With r2SCAN+U+rVV10, we obtain for ScMnCl<sub>6</sub> (C2) an electron effective mass parallel to the layers of 3.2 m0, an electron effective mass for density of states calculations of 2.4 m0, a conduction band effective density of states N<sub>c</sub> at 300 K of 9.1e+19 cm^-3, an energy difference from the first conduction band to the next with the same spin of 3.03 eV, an energy offset to the CBM of the other spin channel of 2.58 eV and a m<sub>h</sub>* of 2.3 m0.
Calculations on Ge<sub>3</sub>SCl<sub>4</sub> (Cc) with r2SCAN+rVV10 yield an electron effective mass parallel to the layers of 1.6 m0, an electron effective mass for density of states calculations of 2.6 m0, a conduction band effective density of states N<sub>c</sub> at 300 K of 1.1e+20 cm^-3, a gap to the next-higher conduction band of 0.16 eV, a m<sub>h</sub>* of 4.7 m0 and a hole mass m<sub>h</sub> along the layers of 4.8 m0.
With r2SCAN+rVV10, we obtain for SnH<sub>2</sub>F<sub>2</sub> (P2<sub>1</sub>) an electron effective mass parallel to the layers of 0.78 m0, an electron effective mass for density of states calculations of 0.85 m0, a conduction band effective density of states N<sub>c</sub> at 300 K of 2e+19 cm^-3, a gap to the next-higher conduction band of 0.22 eV, a m<sub>h</sub>* of 1.5 m0 and a hole mass m<sub>h</sub> along the layers of 1.6 m0.
With r2SCAN+rVV10, we obtain for BiSbTe<sub>3</sub> (P2/m) an electron effective mass parallel to the layers of 0.14 m0, an electron effective mass for density of states calculations of 0.23 m0, a conduction band effective density of states N<sub>c</sub> at 300 K of 2.7e+18 cm^-3, a gap to the next-higher conduction band of 0.15 eV, a m<sub>h</sub>* of 0.18 m0 and a hole mass m<sub>h</sub> along the layers of 0.14 m0. As measured, BiSbTe3 (R-3m) has a hole mass of 0.14 m_e (single crystal, cyclotron mass, field normal to sample surface, p-type metallic sample, Shubnikov-de Haas oscillations).
Calculations on PbO (Cmce) with r2SCAN+rVV10 yield an electron effective mass parallel to the layers of 0.27 m0, an electron effective mass for density of states calculations of 0.83 m0, a conduction band effective density of states N<sub>c</sub> at 300 K of 1.9e+19 cm^-3, a gap to the next-higher conduction band of 0.89 eV, a m<sub>h</sub>* of 1.8 m0 and a hole mass m<sub>h</sub> along the layers of 2.3 m0.
Calculations on TiPbO<sub>3</sub> (C2/m) with r2SCAN+rVV10 yield an electron effective mass parallel to the layers of 0.83 m0, an electron effective mass for density of states calculations of 0.81 m0, a conduction band effective density of states N<sub>c</sub> at 300 K of 1.8e+19 cm^-3, a gap to the next-higher conduction band of 0.69 eV, a m<sub>h</sub>* of 2.3 m0 and a hole mass m<sub>h</sub> along the layers of 3.2 m0.
Calculations on Au<sub>2</sub>Se<sub>3</sub>O<sub>10</sub> (Cmc2<sub>1</sub>) with r2SCAN+rVV10 yield an electron effective mass parallel to the layers of 0.39 m0, an electron effective mass for density of states calculations of 0.83 m0, a conduction band effective density of states N<sub>c</sub> at 300 K of 1.9e+19 cm^-3, a gap to the next-higher conduction band of 0.21 eV, a m<sub>h</sub>* of 3.3 m0 and a hole mass m<sub>h</sub> along the layers of 2.3 m0.
Calculations on PaSmSe<sub>4</sub> (C2/m) with r2SCAN+rVV10 yield an electron effective mass parallel to the layers of 3.5 m0, an electron effective mass for density of states calculations of 9.2 m0, a conduction band effective density of states N<sub>c</sub> at 300 K of 7e+20 cm^-3, a gap to the next-higher conduction band of 0.00 eV, a m<sub>h</sub>* of 0.61 m0 and a hole mass m<sub>h</sub> along the layers of 0.54 m0.
With r2SCAN+rVV10, we obtain for Mg(HSO<sub>4</sub>)<sub>2</sub>·H<sub>2</sub>O (P2<sub>1</sub>/c) an electron effective mass parallel to the layers of 0.53 m0, an electron effective mass for density of states calculations of 0.53 m0, a conduction band effective density of states N<sub>c</sub> at 300 K of 9.8e+18 cm^-3, a gap to the next-higher conduction band of 0.49 eV, a m<sub>h</sub>* of 18 m0 and a hole mass m<sub>h</sub> along the layers of 12 m0.
Calculations on TiMn<sub>2</sub>O<sub>6</sub> (C2/m) with r2SCAN+U+rVV10 yield an electron effective mass parallel to the layers of 2.6 m0, an electron effective mass for density of states calculations of 4.4 m0, a conduction band effective density of states N<sub>c</sub> at 300 K of 2.3e+20 cm^-3, an energy difference from the first conduction band to the next with the same spin of 0.01 eV, a m<sub>h</sub>* of 3.9 m0 and a hole mass m<sub>h</sub> along the layers of 3.5 m0.
With r2SCAN+rVV10, we obtain for VLiP<sub>2</sub>Se<sub>6</sub> (C2) an electron effective mass parallel to the layers of 4.2 m0, an electron effective mass for density of states calculations of 3.3 m0, a conduction band effective density of states N<sub>c</sub> at 300 K of 1.5e+20 cm^-3, an energy difference from the first conduction band to the next with the same spin of 1.18 eV, an energy offset to the CBM of the other spin channel of 0.99 eV and a m<sub>h</sub>* of 1.6 m0.
With r2SCAN+rVV10, we obtain for MnAg<sub>2</sub>P<sub>2</sub>S<sub>6</sub> (C2/c) an electron effective mass parallel to the layers of 0.38 m0, an electron effective mass for density of states calculations of 1.0 m0, a conduction band effective density of states N<sub>c</sub> at 300 K of 2.5e+19 cm^-3, an energy difference from the first conduction band to the next with the same spin of 0.00 eV, a m<sub>h</sub>* of 5.2 m0 and a hole mass m<sub>h</sub> along the layers of 9.0 m0.
Calculations on CmSeI (Pmmn) with r2SCAN+rVV10 yield an electron effective mass parallel to the layers of 3.1 m0, an electron effective mass for density of states calculations of 7.7 m0, a conduction band effective density of states N<sub>c</sub> at 300 K of 5.4e+20 cm^-3, an energy difference from the first conduction band to the next with the same spin of 0.00 eV, a m<sub>h</sub>* of 0.69 m0 and a hole mass m<sub>h</sub> along the layers of 0.49 m0.
With r2SCAN+rVV10, we obtain for C<sub>9</sub>H<sub>10</sub>CeNO<sub>12</sub> (P-1) an electron effective mass parallel to the layers of 5.2 m0, an electron effective mass for density of states calculations of 6.9 m0, a conduction band effective density of states N<sub>c</sub> at 300 K of 4.5e+20 cm^-3, an energy difference from the first conduction band to the next with the same spin of 0.16 eV, a m<sub>dh</sub>* of 24 m0 and a hole effective density of states (Nv) at 300 K of 3e+21 cm^-3.
Calculations on CeKI<sub>4</sub> (C2/m) with r2SCAN+rVV10 yield an electron effective mass parallel to the layers of 19 m0, an electron effective mass for density of states calculations of 16 m0, a conduction band effective density of states N<sub>c</sub> at 300 K of 1.7e+21 cm^-3, an energy difference from the first conduction band to the next with the same spin of 0.01 eV, a m<sub>dh</sub>* of 27 m0 and a hole effective density of states (Nv) at 300 K of 3.4e+21 cm^-3.
With r2SCAN+U+rVV10, we obtain for Ti2IBr2Cl (Pmn21) an electron effective mass parallel to the layers of 3.6 m0, an electron effective mass for density of states calculations of 4.5 m0, a conduction band effective density of states N<sub>c</sub> at 300 K of 2.4e+20 cm^-3, an energy difference from the first conduction band to the next with the same spin of 0.04 eV, a m<sub>h</sub>* of 9.2 m0 and a hole mass m<sub>h</sub> along the layers of 6.1 m0.
Calculations on VPS4 (C2/m) with r2SCAN+rVV10 yield an electron effective mass parallel to the layers of 5.2 m0, an electron effective mass for density of states calculations of 6.9 m0, a conduction band effective density of states N<sub>c</sub> at 300 K of 4.6e+20 cm^-3, an energy difference from the first conduction band to the next with the same spin of 0.00 eV, a m<sub>h</sub>* of 3.1 m0 and a hole mass m<sub>h</sub> along the layers of 2.1 m0.
With r2SCAN+rVV10, we obtain for PdHgBr<sub>6</sub> (C2/m) an electron effective mass parallel to the layers of 1.2 m0, an electron effective mass for density of states calculations of 2.8 m0, a conduction band effective density of states N<sub>c</sub> at 300 K of 1.2e+20 cm^-3, a gap to the next-higher conduction band of 0.01 eV, a m<sub>h</sub>* of 1.7 m0 and a hole mass m<sub>h</sub> along the layers of 1.2 m0.
With r2SCAN+rVV10, we obtain for PtSeO3 (C2/m) an electron effective mass parallel to the layers of 0.88 m0, an electron effective mass for density of states calculations of 1.8 m0, a conduction band effective density of states N<sub>c</sub> at 300 K of 5.8e+19 cm^-3, a gap to the next-higher conduction band of 1.53 eV, a m<sub>h</sub>* of 1.3 m0 and a hole mass m<sub>h</sub> along the layers of 0.92 m0.
With r2SCAN+rVV10, we obtain for Ge<sub>2</sub>P<sub>2</sub>Se<sub>6</sub> (Pc) an electron effective mass parallel to the layers of 0.70 m0, an electron effective mass for density of states calculations of 1.2 m0, a conduction band effective density of states N<sub>c</sub> at 300 K of 3.1e+19 cm^-3, a gap to the next-higher conduction band of 0.32 eV, a m<sub>h</sub>* of 1.8 m0 and a hole mass m<sub>h</sub> along the layers of 2.4 m0.
Calculations on YHoNBr<sub>3</sub> (C2/m) with r2SCAN+rVV10 yield an electron effective mass parallel to the layers of 1.3 m0, an electron effective mass for density of states calculations of 1.5 m0, a conduction band effective density of states N<sub>c</sub> at 300 K of 4.5e+19 cm^-3, a gap to the next-higher conduction band of 1.35 eV, a m<sub>h</sub>* of 3.1 m0 and a hole mass m<sub>h</sub> along the layers of 2.0 m0.
With r2SCAN+rVV10, we obtain for Na<sub>2</sub>Mg(SO<sub>3</sub>)<sub>2</sub>·2H<sub>2</sub>O (P-1) an electron effective mass parallel to the layers of 1.2 m0, an electron effective mass for density of states calculations of 1.3 m0, a conduction band effective density of states N<sub>c</sub> at 300 K of 3.6e+19 cm^-3, a gap to the next-higher conduction band of 0.49 eV, a m<sub>h</sub>* of 27 m0 and a hole mass m<sub>h</sub> along the layers of 34 m0.
With r2SCAN+U+rVV10, we obtain for VSn<sub>2</sub>BaCl<sub>8</sub> (P-1) an electron effective mass parallel to the layers of 1.2 m0, an electron effective mass for density of states calculations of 2.5 m0, a conduction band effective density of states N<sub>c</sub> at 300 K of 1e+20 cm^-3, an energy difference from the first conduction band to the next with the same spin of 0.12 eV, a m<sub>dh</sub>* of 19 m0 and a hole effective density of states (Nv) at 300 K of 2.1e+21 cm^-3.
Calculations on CdBi<sub>2</sub>F<sub>12</sub> (P-1) with r2SCAN+rVV10 yield an electron effective mass parallel to the layers of 0.83 m0, an electron effective mass for density of states calculations of 0.80 m0, a conduction band effective density of states N<sub>c</sub> at 300 K of 1.8e+19 cm^-3, a gap to the next-higher conduction band of 0.78 eV, a m<sub>h</sub>* of 14 m0 and a hole mass m<sub>h</sub> along the layers of 17 m0.